DFT results

- monoclinic ZrO2, Si(Zr) center, charge +1, spin 1/2, about C1 symmetry, nucleus: Zr with 7 O at 2.04 to 2.30 Å, 3.51 Å from the atom with the most spin: hybrid DFT (HSE06) quadrupolar coupling constant of ⁹¹Zr -25.6 MHz, quadrupolar asymmetry parameter η_Q 0.25, Voronoi spin population of the atom -0.001 electrons, d-orbital spin population in the atom's PAW sphere -0.001 electrons
- the aqueous oxidation of the Si-Si bond of Si(SiH3)(OH)2-SiH3 (a cluster model of silicon) by H2O2 with HF, 3 further explicit waters, etchant at 1 mol/L, its parts already together, an alternative to the lowest path found, multistep oxidation: ωB97M-V/SMD//B3LYP-D4 (remark: this method missed its lab check) Gibbs free energy of activation ΔG‡ at 25 °C for the greatest climb from the reactants or any previously reached minimum 90.0 kJ mol⁻¹